DFT results

Formula; Theory; Interface energy per unit area [J m-2]
Sm/GaAs(110) contact; r2SCAN; -3.02